ωB97M-V//r2SCAN+rVV10 gives the reaction Al* + 3 F* + 2 Ga(NMe2)3(g) → Al vacancy + AlF(NMe2)2(g) + 2 GaF(NMe2)2(g) at a top Al atom (originally bonded to 3 F and 3 O) on fluorinated α-Al₂O₃ (0001) surface with an F coverage of 10.2 nm⁻² (1.37 nm² cell of a rebuilt version of the surface) (remark: r2SCAN+rVV10 missed its lab check on which materials etch; the starting site has a lower form; the surface has many rebuilt forms, and lower ones may exist) an overall reaction energy per atom removed of 5.14 eV. RPBE//r2SCAN+rVV10 gives the reaction Al* + 3 F* + 3 HBr(g) → AlBr3(g) + 3 HF(g) at the added Al atom (originally bonded to 5 F) on α-AlF₃(01-12) + 1 AlF₃ (simulation cell with a 1.92 nm² cross-section parallel to the surface) (remark: r2SCAN+rVV10 missed its lab check on which materials etch) an overall reaction energy per atom removed of 2.41 eV. HSE06-D3(BJ)//r2SCAN+rVV10 gives the etch reaction HfF4(s) + 4 H2(g) → HfH4(g) + 4 HF(g) of HfF₄ in its bulk form [C2/c] (remark: only r2SCAN+rVV10 has a lab check's verdict) an overall reaction energy per atom removed of 11.19 eV.